When MgScPd6 (P4/mmm) is calculated with HSEsol, the density of states within about 0.4 eV of the Fermi level is 0.595 states/eV per atom.
We ran PBEsol on P substituting for Se (next to 2 Hg and 2 Zn) in HgZn2SSe2 (Imm2) (1 in 10) and found that its substitution energy is 1.42 eV.
We ran BEEF-vdW on Hf2NiGeSi (C2/m) (remark: doubtful: it includes the strain energy of another functional's geometry) and found that its energy of formation is -0.75 eV/atom.
We ran HSE06 on a neutral gallium vacancy in Sr2Pt2GaAl (C2/c) (24-atom supercell, referenced to the pure elements) (remark: doubtful: it includes the strain energy of another functional's geometry) and found that its defect formation energy is 1.48 eV.